Relaxed structures from a DFT study of Al on Ga's site near the interface of pseudomorphic Al0.25Ga0.75N on GaN(0001)

They can include metastable forms and reference structures, such as a clean host or a free molecule. Learned potentials proposed many of the starting structures, and made any amorphous part.

A periodic cell (Al41Ga279N320), relaxed in HSE06:
640
Lattice="12.7344 11.0283 0 -12.7344 11.0283 0 0 0 25.7721" pbc="T T T"
N 0.038 1.817 0.728
N -4.777 4.593 0.712
N -1.586 4.588 0.713
N 1.588 4.594 0.712
N 4.771 4.588 0.713
N -6.368 7.353 0.668
N -3.183 7.352 0.712
N -0.001 7.352 0.668
N 3.182 7.354 0.712
N 6.364 7.35 0.668
N -7.962 10.108 0.712
N -4.775 10.108 0.712
N -1.595 10.108 0.712
N 1.592 10.108 0.712
N 4.773 10.108 0.712
N 7.96 10.108 0.712
N 11.139 10.108 0.712
N -11.142 10.154 0.728
N -9.592 12.843 0.683
N -6.376 12.867 0.713
N -3.187 12.867 0.668
N -0.002 12.869 0.712
N 3.183 12.867 0.668
N 6.368 12.869 0.712
N 9.557 12.865 0.669
N -4.78 15.622 0.712
N -1.591 15.625 0.712
N 1.589 15.624 0.712
N 4.776 15.625 0.712
N -3.185 18.383 0.712
N 0.002 18.388 0.669
N 3.18 18.39 0.713
Ga -3.183 3.67 1.336
Ga 0.004 3.667 1.348
Ga 3.176 3.661 1.335
Ga -4.781 6.436 1.335
Ga -1.586 6.433 1.335
Ga 1.586 6.435 1.335
Ga 4.777 6.433 1.335
Ga -9.558 9.2 1.348
Ga -6.369 9.185 1.336
Ga -3.185 9.189 1.348
Ga -0.001 9.185 1.335
Ga 3.182 9.19 1.348
Ga 6.366 9.184 1.335
Ga 9.55 9.191 1.349
Al -11.139 11.95 1.331
Ga -7.976 11.949 1.335
Ga 11.148 11.95 1.335
Ga -4.775 11.95 1.335
Ga -1.599 11.95 1.335
Ga 1.595 11.951 1.335
Ga 4.771 11.95 1.335
Ga 7.966 11.95 1.335
Ga -6.37 14.703 1.349
Ga -3.185 14.7 1.335
Ga -0.001 14.705 1.349
Ga 3.182 14.7 1.335
Ga 6.366 14.705 1.348
Ga -4.782 17.464 1.335
Ga -1.587 17.468 1.335
Ga 1.586 17.466 1.336
Ga 4.777 17.468 1.335
Ga 0.004 20.223 1.335
N -11.142 11.949 3.239
N -3.185 3.674 3.293
N -0.001 3.676 3.3
N 3.182 3.674 3.292
N -4.778 6.434 3.293
N -1.591 6.434 3.293
N 1.589 6.435 3.293
N 4.775 6.434 3.293
N -9.552 9.191 3.3
N -6.368 9.188 3.293
N -3.185 9.19 3.301
N -0.001 9.188 3.293
N 3.182 9.191 3.301
N 6.366 9.188 3.293
N 9.549 9.19 3.301
N -7.963 11.948 3.292
N -4.775 11.949 3.293
N -1.595 11.949 3.293
N 1.592 11.949 3.293
N 4.773 11.949 3.293
N 7.96 11.949 3.293
N 11.14 11.948 3.292
N -6.369 14.704 3.301
N -3.185 14.703 3.293
N -0.001 14.705 3.301
N 3.182 14.703 3.293
N 6.366 14.705 3.301
N -4.779 17.462 3.293
N -1.591 17.463 3.293
N 1.589 17.463 3.293
N 4.776 17.463 3.293
N -0.001 20.217 3.292
Ga 0.006 1.833 3.918
Ga -4.776 4.596 3.93
Ga -1.593 4.595 3.929
Ga 1.591 4.596 3.928
Ga 4.772 4.595 3.929
Ga -6.368 7.352 3.933
Ga -3.184 7.351 3.93
Ga -0.001 7.352 3.933
Ga 3.182 7.351 3.93
Ga 6.365 7.352 3.933
Ga -11.145 10.118 3.918
Ga -7.959 10.11 3.929
Ga -4.777 10.11 3.93
Ga -1.592 10.11 3.93
Ga 1.59 10.11 3.93
Ga 4.775 10.11 3.93
Ga 7.957 10.11 3.93
Ga 11.142 10.11 3.929
Ga -9.559 12.862 3.922
Ga -6.37 12.865 3.929
Ga -3.185 12.867 3.933
Ga -0.001 12.866 3.93
Ga 3.183 12.867 3.933
Ga 6.367 12.866 3.93
Ga 9.551 12.866 3.932
Ga -4.776 15.624 3.93
Ga -1.594 15.625 3.93
Ga 1.591 15.624 3.93
Ga 4.773 15.625 3.93
Ga -3.185 18.379 3.93
Ga -0.001 18.382 3.932
Ga 3.182 18.381 3.929
N 0.002 1.836 5.878
N -4.776 4.595 5.887
N -1.593 4.595 5.886
N 1.591 4.596 5.885
N 4.774 4.595 5.886
N -6.368 7.352 5.888
N -3.185 7.352 5.887
N -0.001 7.352 5.888
N 3.182 7.352 5.887
N 6.366 7.352 5.888
N -11.144 10.113 5.878
N -7.96 10.109 5.885
N -4.777 10.11 5.887
N -1.593 10.11 5.887
N 1.59 10.11 5.887
N 4.774 10.11 5.887
N 7.957 10.11 5.887
N 11.141 10.109 5.885
N -9.555 12.865 5.88
N -6.369 12.866 5.886
N -3.185 12.866 5.888
N -0.001 12.866 5.887
N 3.182 12.866 5.888
N 6.366 12.866 5.887
N 9.55 12.866 5.888
N -4.776 15.624 5.887
N -1.593 15.624 5.887
N 1.591 15.624 5.887
N 4.774 15.624 5.887
N -3.185 18.38 5.887
N -0.001 18.381 5.888
N 3.182 18.381 5.886
Ga -3.185 3.676 6.522
Ga -0.001 3.675 6.519
Ga 3.182 3.675 6.519
Ga -4.776 6.433 6.523
Ga -1.593 6.433 6.523
Ga 1.591 6.433 6.523
Ga 4.774 6.433 6.523
Ga -9.553 9.192 6.519
Ga -6.368 9.191 6.523
Ga -3.185 9.19 6.523
Ga -0.001 9.191 6.523
Ga 3.182 9.191 6.523
Ga 6.366 9.191 6.523
Ga 9.55 9.19 6.522
Ga -11.144 11.947 6.521
Ga -7.962 11.948 6.519
Ga -4.777 11.947 6.523
Ga -1.593 11.947 6.523
Ga 1.59 11.947 6.523
Ga 4.775 11.947 6.523
Ga 7.958 11.947 6.523
Ga 11.143 11.948 6.519
Ga -6.369 14.704 6.522
Ga -3.185 14.705 6.523
Ga -0.001 14.705 6.523
Ga 3.182 14.705 6.523
Ga 6.366 14.705 6.523
Ga -4.776 17.461 6.523
Ga -1.593 17.462 6.523
Ga 1.591 17.462 6.523
Ga 4.774 17.462 6.523
Ga 0 20.22 6.519
N -3.185 3.676 8.479
N -0.001 3.675 8.478
N 3.182 3.676 8.476
N -4.776 6.433 8.479
N -1.593 6.433 8.479
N 1.591 6.433 8.479
N 4.774 6.433 8.479
N -9.553 9.191 8.478
N -6.369 9.191 8.479
N -3.185 9.19 8.481
N -0.001 9.191 8.479
N 3.182 9.19 8.481
N 6.366 9.191 8.479
N 9.55 9.191 8.481
N -11.144 11.947 8.477
N -7.961 11.948 8.476
N -4.777 11.947 8.479
N -1.593 11.947 8.479
N 1.59 11.947 8.479
N 4.774 11.947 8.479
N 7.958 11.947 8.479
N 11.142 11.948 8.476
N -6.368 14.704 8.481
N -3.185 14.705 8.479
N -0.001 14.705 8.481
N 3.182 14.705 8.479
N 6.366 14.705 8.481
N -4.776 17.461 8.479
N -1.593 17.462 8.479
N 1.591 17.461 8.479
N 4.774 17.462 8.479
N 0 20.219 8.476
Ga -0.001 1.837 9.115
Ga -4.775 4.596 9.116
Ga -1.594 4.595 9.115
Ga 1.592 4.595 9.114
Ga 4.773 4.595 9.115
Ga -6.368 7.352 9.113
Ga -3.185 7.351 9.116
Ga -0.001 7.352 9.113
Ga 3.182 7.351 9.116
Ga 6.366 7.352 9.113
Ga -11.145 10.11 9.115
Ga -7.96 10.11 9.114
Ga -4.778 10.11 9.116
Ga -1.592 10.11 9.116
Ga 1.59 10.11 9.116
Ga 4.775 10.11 9.116
Ga 7.957 10.11 9.116
Ga 11.143 10.11 9.114
Ga -9.552 12.866 9.112
Ga -6.369 12.865 9.115
Ga -3.185 12.866 9.113
Ga -0.001 12.865 9.116
Ga 3.182 12.866 9.114
Ga 6.366 12.865 9.116
Ga 9.55 12.866 9.112
Ga -4.776 15.624 9.116
Ga -1.594 15.624 9.116
Ga 1.592 15.624 9.116
Ga 4.773 15.624 9.116
Ga -3.185 18.379 9.116
Ga -0.001 18.381 9.112
Ga 3.182 18.38 9.115
N -0.001 1.835 11.072
N -4.774 4.597 11.073
N -1.595 4.596 11.072
N 1.593 4.596 11.072
N 4.772 4.597 11.072
N -3.185 7.349 11.073
N 3.182 7.349 11.073
N -6.368 7.352 11.068
N -0.001 7.352 11.068
N 6.366 7.352 11.068
N -11.146 10.111 11.072
N -7.958 10.111 11.072
N -4.779 10.111 11.073
N -1.591 10.111 11.073
N 1.588 10.111 11.073
N 4.777 10.111 11.073
N 7.955 10.111 11.073
N 11.144 10.111 11.072
N -9.552 12.866 11.067
N -6.369 12.864 11.072
N -3.185 12.866 11.068
N -0.001 12.864 11.073
N 3.182 12.866 11.068
N 6.366 12.864 11.073
N 9.55 12.866 11.067
N -4.774 15.625 11.073
N -1.595 15.625 11.073
N 1.593 15.625 11.073
N 4.772 15.625 11.073
N -3.185 18.378 11.073
N -0.001 18.381 11.067
N 3.182 18.378 11.072
Ga -3.185 3.674 11.711
Ga -0.001 3.676 11.699
Ga 3.182 3.674 11.71
Ga -4.779 6.434 11.711
Ga -1.591 6.434 11.711
Ga 1.589 6.434 11.711
Ga 4.776 6.434 11.711
Ga -9.552 9.191 11.699
Ga -6.369 9.188 11.711
Ga -3.185 9.19 11.7
Ga -0.001 9.188 11.711
Ga 3.182 9.19 11.7
Ga 6.366 9.188 11.711
Ga 9.55 9.191 11.699
Ga -11.142 11.949 11.71
Ga -7.962 11.948 11.71
Ga -4.775 11.949 11.711
Ga -1.595 11.949 11.711
Ga 1.593 11.949 11.711
Ga 4.772 11.949 11.711
Ga 7.96 11.949 11.711
Ga 11.14 11.948 11.71
Ga -6.369 14.704 11.699
Ga -3.185 14.702 11.711
Ga -0.001 14.705 11.7
Ga 3.182 14.702 11.711
Ga 6.366 14.705 11.7
Ga -4.779 17.463 11.711
Ga -1.591 17.463 11.711
Ga 1.589 17.463 11.711
Ga 4.776 17.463 11.711
Ga -0.001 20.217 11.71
N -0.001 3.676 13.648
N -9.552 9.191 13.648
N -3.185 9.19 13.648
N 3.182 9.19 13.648
N 9.55 9.191 13.648
N -6.368 14.704 13.648
N -0.001 14.705 13.648
N 6.366 14.705 13.648
N -3.185 3.642 13.672
N 3.182 3.642 13.671
N -4.807 6.451 13.672
N -1.563 6.451 13.672
N 1.56 6.451 13.672
N 4.804 6.451 13.672
N -6.369 9.156 13.672
N -0.001 9.156 13.672
N 6.366 9.156 13.672
N -11.114 11.965 13.671
N -7.99 11.965 13.671
N -4.747 11.965 13.672
N -1.623 11.965 13.672
N 1.621 11.965 13.672
N 4.744 11.965 13.672
N 7.988 11.965 13.672
N 11.111 11.965 13.671
N -3.185 14.67 13.672
N 3.182 14.67 13.672
N -4.807 17.479 13.672
N -1.563 17.479 13.672
N 1.561 17.479 13.672
N 4.804 17.479 13.672
N -0.001 20.184 13.671
Ga -0.001 1.84 14.288
Ga -4.778 4.594 14.289
Ga -1.591 4.594 14.288
Ga 1.589 4.594 14.288
Ga 4.776 4.594 14.288
Al -6.368 7.352 14.275
Ga -3.185 7.354 14.289
Al -0.001 7.352 14.275
Ga 3.182 7.354 14.289
Al 6.366 7.352 14.275
Ga -11.142 10.109 14.288
Ga -7.962 10.109 14.288
Ga -4.775 10.109 14.289
Ga -1.595 10.109 14.289
Ga 1.592 10.108 14.289
Ga 4.773 10.108 14.289
Ga 7.96 10.108 14.289
Ga 11.14 10.109 14.288
Al -9.552 12.866 14.274
Ga -6.368 12.868 14.288
Al -3.185 12.866 14.275
Ga -0.001 12.868 14.289
Al 3.182 12.866 14.275
Ga 6.366 12.868 14.289
Al 9.55 12.866 14.274
Ga -4.778 15.623 14.289
Ga -1.591 15.623 14.289
Ga 1.589 15.623 14.289
Ga 4.776 15.623 14.289
Ga -3.185 18.383 14.289
Al -0.001 18.381 14.274
Ga 3.182 18.383 14.288
N -0.001 1.873 16.245
N -4.807 4.578 16.245
N -1.563 4.578 16.245
N 1.56 4.578 16.245
N 4.804 4.578 16.245
N -6.368 7.352 16.17
N -3.185 7.387 16.245
N -0.001 7.352 16.17
N 3.182 7.387 16.245
N 6.366 7.352 16.17
N -11.114 10.092 16.245
N -7.99 10.092 16.245
N -4.746 10.092 16.245
N -1.623 10.092 16.245
N 1.621 10.092 16.245
N 4.744 10.092 16.245
N 7.988 10.092 16.245
N 11.111 10.092 16.245
N -9.552 12.866 16.17
N -6.368 12.901 16.245
N -3.185 12.866 16.17
N -0.001 12.901 16.245
N 3.182 12.866 16.17
N 6.366 12.901 16.245
N 9.55 12.866 16.17
N -4.807 15.606 16.245
N -1.563 15.606 16.245
N 1.56 15.606 16.245
N 4.805 15.606 16.245
N -3.185 18.416 16.245
N -0.001 18.381 16.17
N 3.182 18.416 16.245
Ga -3.185 3.668 16.849
Al -0.001 3.676 16.845
Ga 3.182 3.668 16.849
Ga -4.784 6.437 16.849
Ga -1.586 6.437 16.849
Ga 1.583 6.437 16.849
Ga 4.781 6.437 16.849
Al -9.552 9.191 16.845
Ga -6.369 9.182 16.849
Al -3.185 9.19 16.845
Ga -0.001 9.182 16.849
Al 3.182 9.19 16.845
Ga 6.366 9.182 16.849
Al 9.55 9.191 16.845
Ga -11.137 11.952 16.848
Ga -7.967 11.952 16.849
Ga -4.77 11.952 16.849
Ga -1.6 11.952 16.849
Ga 1.598 11.952 16.849
Ga 4.767 11.952 16.849
Ga 7.965 11.952 16.849
Ga 11.134 11.952 16.849
Al -6.369 14.704 16.845
Ga -3.185 14.696 16.849
Al -0.001 14.705 16.845
Ga 3.182 14.696 16.849
Al 6.366 14.705 16.845
Ga -4.784 17.466 16.849
Ga -1.586 17.466 16.849
Ga 1.583 17.466 16.849
Ga 4.781 17.466 16.849
Ga -0.001 20.21 16.849
N -0.001 3.676 18.737
N -9.552 9.191 18.737
N -3.185 9.19 18.737
N 3.182 9.19 18.737
N 9.55 9.191 18.738
N -6.369 14.704 18.738
N -0.001 14.705 18.737
N 6.366 14.705 18.737
N -3.185 3.639 18.806
N 3.182 3.639 18.806
N -4.809 6.452 18.806
N -1.561 6.452 18.806
N 1.558 6.452 18.806
N 4.807 6.452 18.806
N -6.369 9.153 18.806
N -0.001 9.153 18.806
N 6.366 9.153 18.806
N -11.111 11.966 18.806
N -7.993 11.966 18.806
N -4.744 11.966 18.806
N -1.625 11.966 18.806
N 1.623 11.966 18.806
N 4.742 11.966 18.806
N 7.99 11.966 18.806
N 11.109 11.966 18.806
N -3.185 14.667 18.806
N 3.182 14.667 18.806
N -4.809 17.48 18.806
N -1.56 17.48 18.806
N 1.558 17.481 18.806
N 4.806 17.48 18.806
N -0.001 20.181 18.806
Ga -0.001 1.846 19.41
Ga -4.783 4.591 19.41
Ga -1.586 4.591 19.411
Ga 1.584 4.591 19.411
Ga 4.781 4.591 19.411
Al -6.368 7.352 19.409
Ga -3.185 7.36 19.41
Al -0.001 7.352 19.409
Ga 3.182 7.36 19.41
Al 6.366 7.352 19.409
Ga -11.137 10.105 19.41
Ga -7.967 10.106 19.411
Ga -4.77 10.106 19.41
Ga -1.6 10.106 19.41
Ga 1.597 10.106 19.41
Ga 4.768 10.105 19.41
Ga 7.965 10.106 19.41
Ga 11.135 10.106 19.411
Al -9.552 12.866 19.409
Ga -6.369 12.874 19.411
Al -3.185 12.867 19.409
Ga -0.001 12.874 19.41
Al 3.182 12.866 19.409
Ga 6.366 12.874 19.41
Al 9.55 12.866 19.41
Ga -4.783 15.62 19.41
Ga -1.586 15.62 19.41
Ga 1.584 15.62 19.41
Ga 4.781 15.62 19.41
Ga -3.185 18.388 19.41
Al -0.001 18.381 19.41
Ga 3.182 18.389 19.411
N -6.368 7.352 21.299
N -0.001 7.352 21.299
N 6.366 7.352 21.299
N -9.552 12.866 21.299
N -3.185 12.866 21.299
N 3.183 12.867 21.299
N 9.551 12.866 21.3
N -0.001 18.382 21.3
N -0.001 1.875 21.368
N -4.809 4.577 21.369
N -1.56 4.576 21.369
N 1.558 4.576 21.37
N 4.806 4.576 21.369
N -3.185 7.389 21.369
N 3.182 7.39 21.368
N -11.111 10.091 21.368
N -7.993 10.091 21.37
N -4.744 10.091 21.369
N -1.625 10.091 21.368
N 1.623 10.091 21.368
N 4.742 10.091 21.368
N 7.99 10.091 21.369
N 11.11 10.091 21.37
N -6.369 12.903 21.37
N -0.001 12.904 21.368
N 6.366 12.904 21.369
N -4.809 15.605 21.369
N -1.561 15.605 21.369
N 1.558 15.605 21.369
N 4.806 15.605 21.369
N -3.185 18.418 21.369
N 3.182 18.419 21.37
Ga -3.185 3.667 21.972
Al -0.001 3.675 21.975
Ga 3.182 3.666 21.974
Ga -4.784 6.438 21.972
Ga -1.585 6.437 21.972
Ga 1.583 6.437 21.972
Ga 4.782 6.437 21.972
Al -9.553 9.191 21.975
Ga -6.369 9.182 21.972
Al -3.185 9.19 21.973
Ga -0.001 9.182 21.972
Al 3.182 9.19 21.973
Ga 6.366 9.182 21.972
Al 9.55 9.191 21.973
Ga -11.136 11.952 21.971
Ga -7.969 11.952 21.974
Ga -4.769 11.952 21.972
Ga -1.601 11.952 21.972
Ga 1.598 11.952 21.972
Ga 4.767 11.952 21.972
Ga 7.966 11.952 21.972
Ga 11.136 11.952 21.974
Al -6.369 14.704 21.973
Ga -3.185 14.696 21.972
Al -0.001 14.705 21.973
Ga 3.182 14.696 21.972
Al 6.366 14.705 21.973
Ga -4.784 17.466 21.972
Ga -1.585 17.466 21.972
Ga 1.583 17.466 21.972
Ga 4.781 17.466 21.972
Ga 0 20.211 21.974
N -3.185 3.636 23.929
N 3.182 3.633 23.933
N -0.001 3.672 23.87
N -4.811 6.453 23.929
N -1.558 6.452 23.929
N 1.556 6.453 23.929
N 4.808 6.452 23.929
N -9.555 9.193 23.87
N -6.369 9.151 23.929
N -3.185 9.19 23.867
N -0.001 9.151 23.929
N 3.182 9.19 23.866
N 6.366 9.15 23.929
N 9.55 9.191 23.866
N -11.109 11.967 23.926
N -7.998 11.968 23.933
N -4.743 11.967 23.93
N -1.628 11.967 23.929
N 1.625 11.967 23.929
N 4.74 11.967 23.929
N 7.993 11.967 23.93
N 11.111 11.968 23.933
N -6.369 14.704 23.867
N -3.185 14.665 23.929
N -0.001 14.705 23.867
N 3.182 14.665 23.929
N 6.366 14.705 23.867
N -4.811 17.481 23.929
N -1.558 17.483 23.93
N 1.556 17.482 23.929
N 4.808 17.482 23.929
N 0.002 20.182 23.933
Ga 0.004 1.84 24.54
Ga -4.781 4.593 24.531
Ga -1.588 4.591 24.532
Ga 1.586 4.593 24.532
Ga 4.778 4.591 24.532
Al -6.368 7.353 24.54
Ga -3.184 7.357 24.531
Al -0.001 7.352 24.54
Ga 3.182 7.357 24.531
Al 6.365 7.352 24.54
Ga -11.139 10.112 24.54
Ga -7.964 10.107 24.532
Ga -4.772 10.107 24.531
Ga -1.597 10.107 24.531
Ga 1.595 10.107 24.531
Ga 4.77 10.107 24.531
Ga 7.962 10.107 24.531
Ga 11.137 10.107 24.532
Al -9.557 12.863 24.549
Ga -6.37 12.871 24.532
Al -3.186 12.867 24.54
Ga -0.001 12.872 24.531
Al 3.183 12.867 24.54
Ga 6.367 12.872 24.531
Al 9.552 12.866 24.541
Ga -4.781 15.621 24.531
Ga -1.588 15.622 24.531
Ga 1.586 15.621 24.531
Ga 4.778 15.622 24.531
Ga -3.185 18.386 24.531
Al 0 18.382 24.541
Ga 3.181 18.387 24.532
